Computed values

DFT (PBEsol) run on CsYBiH (P3m1) (remark: doubtful) finished: electron effective mass = 2.66 m_0
GLLB-SC run on B4AsP3 (P-43m, #215) finished: electron effective mass = 0.32 m_0
DFT (PBEsol) run on CsNaH4N2 (Pm, #6) finished: electron effective mass = 0.44 m_0
PBEsol+D3 run on CaMgGe (F-43m, #216) finished: electron effective mass = 0.32 m_0
DFT (PBEsol) run on Fr2CuAgSO3 (Cm, #8) finished: electron effective mass = 1.25 m_0
DFT (PBEsol) run on CaPdF6 (Fm-3m, #225) (remark: doubtful) finished: electron effective mass = 1.62 m_0
HSE12 run on Pb3HgSe2Te2 (P3m1, #156) finished: electron effective mass = 0.16 m_0
rev-vdW-DF2 run on Pb3MgGeTe5 (R3m) (remark: doubtful: the cell isn't fully relaxed) finished: electron effective mass = 0.14 m_0
r2SCAN meta-GGA run on YTaO4 (I-4m2, #119) (remark: doubtful) finished: electron effective mass = 0.52 m_0
DFT (PBEsol) run on ScGe2SbS5 (Cm) finished: electron effective mass = 0.22 m_0
DFT-LDA run on SrCaHf2N4 (P4mm, #99) (remark: doubtful) finished: electron effective mass = 0.29 m_0
DFT (PBEsol) run on Sn2BO3Br (P321, #150) (remark: doubtful) finished: electron effective mass = 0.89 m_0
DFT-LDA run on tetragonal LaSeF finished: electron effective mass = 0.46 m_0
r2SCAN meta-GGA run on Cs3CuF6 (P-1, #2) (remark: doubtful) finished: electron effective mass = 2.33 m_0
DFT (PBEsol) run on Cs4Mg2Cd2As3P (Fmm2) finished: electron effective mass = 0.18 m_0
SCAN run on La5LiS8 (I-4, #82) finished: electron effective mass = 0.70 m_0
r2SCAN+D3(BJ) run on KHIBr (P63mc, #186) finished: electron effective mass = 0.43 m_0
PBEsol+U run on CuAl3As2Se2 (P-4m2, #115) finished: electron effective mass = 0.13 m_0
mTASK run on Sr2CaSnTeSe3 (Pm, #6) finished: electron effective mass = 0.38 m_0
AK13 run on Mg2Zn3S4Se (R3m) finished: electron effective mass = 0.37 m_0
r2SCAN meta-GGA run on Rb3WO3F3 (R3, #146) finished: electron effective mass = 2.74 m_0
vdW-DF2 run on InB2N2P (I-4m2, #119) finished: electron effective mass = 0.20 m_0
MS1 run on SrLaAuS3 (Cmcm, #63) finished: electron effective mass = 0.31 m_0
r2SCAN meta-GGA run on Ba2SrCaSe4 (P2/m) (remark: doubtful) finished: electron effective mass = 0.41 m_0